## 3C-carborundum, Fe interstitial (Fe_{i}), neutral defect with 2 unpaired electrons, concentration 1 × 10²⁰ cm⁻³
PBEsol (partly with r²SCAN force constants) + T-matrix and Boltzmann transport results
remark: the same calculation in r2SCAN missed its lab check; leaves out scattering by the defect's spin or reorientation; may not be converged in the phonon mesh; from a small supercell, whose images affect the defect strongly; the force constants are rough
κ_lat at room temperature with boundary scattering (L = 20 nm): 26.9 W m-1 K-1
κ_lat at room temperature with boundary scattering (L = 100 nm): 54.0 W m-1 K-1
κ_lat at room temperature with boundary scattering (L = 1000 nm): 88.6 W m-1 K-1